Calculated properties

With DFT (r2SCAN), we obtain for AgAlSiO4 (#82) (at 600 K) a lattice component of thermal conductivity (κl) of 2.3 W m-1 K-1, an isotopically pure lattice thermal conductivity of 2.3 W m-1 K-1, a lattice thermal conductivity at a grain size of 100 nm of 2.0 W m-1 K-1, a thermal diffusivity α (lattice only) of 0.84 mm²/s, an isochoric heat capacity Cv of 2.68 MJ/(m³ K) and a specific-heat-weighted anharmonic phonon linewidth in percent of frequency of 5.7.

Calculations on boron trioxide-II (at 300 K) with DFT (r2SCAN) yield a κL,a of 120 W m-1 K-1, a phonon thermal conductivity along b of 100 W m-1 K-1 and a κ_lat (c axis) of 120 W m-1 K-1. In the lab, B2O3 (amorphous) shows a thermal conductivity of 0.58 W/(m K) (300 K).